- CaPd7Sb2 (space group I4/mmm): r2SCAN meta-GGA Ca 3d contribution to N(E_F) in states per eV per Ca atom 0.19, Pd 4d contribution to N(E_F) in states per eV per Pd atom 0.19, Sb 5s contribution to N(E_F) in states per eV per Sb atom 0.052, Sb 5p contribution to N(E_F) in states per eV per Sb atom 0.46
- Ba5Sr (space group Cmmm): r2SCAN meta-GGA Ba 5d contribution to N(E_F) in states per eV per Ba atom 0.68, Sr 4d contribution to N(E_F) in states per eV per Sr atom 0.45